First-principles data

Calculations on Ba₂La₂MnO₆ (I4/mmm, No. 139) with PW91 (remark: doubtful) yield a density of states within about 0.4 eV of the Fermi energy of 0.190 states/eV per atom and a spin polarization near EF of -25.14 %. Calculations on YRu₃AlSi (P6₃/mmc, No. 194) with r2SCAN yield a density of states within about 0.4 eV of the Fermi energy of 0.905 states/eV per atom. Calculations on RuCu4Al10 (R-3m) with r2SCAN yield a density of states within about 0.4 eV of the Fermi energy of 0.326 states/eV per atom. With AM05, we obtain for Ag₂ZnSiH₈ (P3m1, No. 156) (with the lattice vectors of Ag₂ZnGeH₈) a density of states within about 0.4 eV of the Fermi energy of 0.132 states/eV per atom. With r2SCAN, we obtain for NbSi₆C₇ (R3m, No. 160) a density of states within about 0.4 eV of the Fermi energy of 0.161 states/eV per atom. With PBEsol, we obtain for NbTi3O8 (P63mc) (remark: doubtful) a density of states within about 0.4 eV of the Fermi energy of 0.311 states/eV per atom. Calculations on Hf₂WMo₃N₆ (P3m1, No. 156) (-2.25% isotropic strain within the (0001) plane) with PBEsol yield a density of states within about 0.4 eV of the Fermi energy of 0.327 states/eV per atom, an E_strain of 22.86 meV/atom and an average of the two in-plane principal stresses (tension taken as positive) of -16.20 GPa. Calculations on Nb₂S₃Te (P3̄m1, No. 164) with rev-vdW-DF2 (remark: doubtful) yield a density of states within about 0.4 eV of the Fermi energy of 0.738 states/eV per atom. With PBE, we obtain for Fe₅ZnO₈ (F4̄3m, No. 216) a density of states within about 0.4 eV of the Fermi energy of 0.510 states/eV per atom, a spin polarization near EF of -41.32 % and a maximum spin magnetic moment on a single atom of 3.811 Bohr magnetons. Calculations on Hf₄Zr₂NbN₇ (C2/m, No. 12) with PBE yield a density of states within about 0.4 eV of the Fermi energy of 0.330 states/eV per atom. Calculations on TiNbW2Co8 (P3m1) (+2.25% biaxial strain in the (11-20) plane) with rSCAN yield a density of states within about 0.4 eV of the Fermi energy of 1.133 states/eV per atom, a spin polarization near EF of -25.97 % and a maximum spin magnetic moment on a single atom of 1.703 Bohr magnetons. With LDA, we obtain for Mo₃ReS₈ (Pmm2, No. 25) (-1% isotropic strain within the (010) plane) a density of states within about 0.4 eV of the Fermi energy of 0.251 states/eV per atom. Calculations on Fe₂HfSi₂ (Pbcm, No. 57) (-4.5% isotropic strain within the (100) plane) with PBE yield a density of states within about 0.4 eV of the Fermi energy of 0.617 states/eV per atom, a spin polarization near EF of -4.74 %, a maximum spin magnetic moment on a single atom of 1.064 Bohr magnetons and an average of the two in-plane principal stresses (tension taken as positive) of -21.93 GPa. With LDA, we obtain for VHfSSe3 (P3m1) (no spin) a density of states within about 0.4 eV of the Fermi energy of 0.520 states/eV per atom. With r2SCAN, we obtain for TaNb₃Se₈ (P2/m, No. 10) (-1.5% uniaxial deformation along [100]) a density of states within about 0.4 eV of the Fermi energy of 0.615 states/eV per atom, an E_strain of 1.050 meV/atom and a σ (uniaxial, tension positive) of -1.080 GPa. With r2SCAN, we obtain for Sn₅Se₆Te₄ (P3m1, No. 156) a density of states within about 0.4 eV of the Fermi energy of 0.299 states/eV per atom.